Computed values

With r²SCAN, we obtain for an O vacancy near the a-Al2O3/ZnO(11-20) interface (at a depth of 3.5 Å in amorphous Al2O3 from interface 2, 3-fold coordinated by Al) (remark: one site in one model; one charge is only metastable; not converged with the cell's size; the same calculation in HSE06 missed its lab check) an energy of the +1/0 transition level relative to the valence-band edge of ZnO of 2.18 eV.